Calculated properties

## the first intermediate in the aqueous cleavage of the Si-N bond of Si(NH2)3-NHSi(OH)3 (a cluster model of silicon nitride) by HF2⁻, 3 further explicit waters, etchant at 1 mol/L, associative path; at this point: adduct
B3LYP-D4/C-PCM results
Si-N distance (bond to the leaving group): 1.748 Å
Si-F distance (new bond): 1.731 Å
angle between the new bond and the bond to the leaving group: 91 degrees

## α-cristobalite SiO2(101) with 4.9 single silanols per nm², band of the Si-O stretch of O bonded to Hf and Si (mixed with the Hf-O stretch of O bonded to Hf and Si; one mode per cell) at the reacting site before the step Hf-O-H* + SiH3(NiPr2) → Hf-O-SiH3* + HNiPr2 (earlier: HfCl4 binds at O-H and loses Cl as HCl, then H2O replaces the grafted group's Cl with OH, releasing HCl (three times)), 1.6 nm² cell
r2SCAN+rVV10 results
remark: not checked against measurements
infrared intensity (per cell, field normal to the surface): 370 km/mol